(01$\bar{1}$3)-oriented anti-CdI2-type CTa$_{2}$ surface by DFT (r2SCAN) => WF 4.07 eV
Fe6Ga (R-3m), (10-17) surface by DFT (r2SCAN) => WF 4.74 eV
(11$\bar{1}$)-oriented TiV$_{5}$ surface (C2/m) by DFT (r2SCAN) => WF 3.73 eV
(101)-oriented N$_{5}$Sc$_{4}$Ti surface (C2/m) by DFT (r2SCAN) => WF 2.54 eV
(100)-oriented B$_{4}$Ru surface (Pmmn) by DFT (r2SCAN) => WF 5.04 eV
(010)-oriented CNbV$_{2}$ surface (Cmcm) by DFT (r2SCAN) => WF 4.38 eV
Ca5Si3F (I4/mcm), (112) surface by DFT (r2SCAN) => WF 2.44 eV
Pt8In (I4/mmm), (411) surface by DFT (r2SCAN) => WF 5.33 eV
(013)-oriented AlFe$_{5}$Si$_{4}$ surface (P2$_{1}$2$_{1}$2$_{1}$) by DFT (r2SCAN) => WF 4.64 eV
(110)-oriented InPtTi$_{6}$ surface (Pm$\bar{3}$) by DFT (r2SCAN) => WF 3.28 eV
(311)-oriented cubic Laves phase Al$_{2}$Ca surface by DFT (r2SCAN) => WF 3.41 eV
(520)-oriented Mg$_{3}$Ru$_{2}$ surface (P4$_{1}$32) by DFT (r2SCAN) => WF 3.63 eV
CaRh5As3 (Cmcm), (021) surface by DFT (r2SCAN) => WF 4.08 eV
MnFe4 (Fmmm), (115) surface by DFT (r2SCAN) => WF 4.65 eV
(012)-oriented β-Cu$_{3}$Ti surface by DFT (r2SCAN) => WF 4.69 eV
insizwaite (Bi$_{2}$Pt), (100)-oriented surface by DFT (r2SCAN) => WF 4.27 eV
(111)-oriented CoFe$_{3}$ surface (P4/mmm) by DFT (r2SCAN) => WF 4.92 eV
(210)-oriented CsCl-type BeCo surface by DFT (r2SCAN) => WF 4.45 eV
(0001)-oriented Cd$_{2}$Fe$_{3}$ surface (R$\bar{3}$m) by DFT (r2SCAN) => WF 3.67 eV
(131)-oriented BiLaSn surface (Cmcm) by DFT (r2SCAN) => WF 3.72 eV
(20$\bar{2}$1)-oriented delta-AuSn surface by DFT (r2SCAN) => WF 4.38 eV
MnGa4 (Pnnm), (100) surface by DFT (r2SCAN) => WF 4.39 eV
(116)-oriented AuMg$_{4}$Rh$_{3}$ surface (I4/mmm) by DFT (r2SCAN) => WF 4.06 eV
Nb3GaSi (Cmmm), (131) surface by DFT (r2SCAN) => WF 4.20 eV